Computed values

V₅Pd (space group Cmmm, No. 65), uniaxial [001] strain of -2.25% | SevenNet-l3i5 (machine-learned potential) | total energy per atom referenced to zero strain: 2.617 meV per atom | uniaxial stress (+ tensile, − compressive): -2.749 GPa
Al4P2AsSb (space group R3m), -1.5% biaxial strain in the (0001) plane | GGA-PBEsol | total energy per atom referenced to zero strain: 5.172 meV per atom | ⟨σ∥⟩ (tension positive): -2.366 GPa
anti-ReO3 Cu₃N, +2.25% biaxial (001) strain at constant perpendicular cell length | GGA-PBEsol | total energy per atom referenced to zero strain: 13.24 meV per atom | ⟨σ∥⟩ (tension positive): 6.652 GPa
CaBiAsO₆ (space group P312, No. 149), +1% (112̄0) biaxial strain | MACE-MPA-0+D3(BJ) (machine-learned potential) | total energy per atom referenced to zero strain: 1.350 meV per atom | ⟨σ∥⟩ (tension positive): 1.598 GPa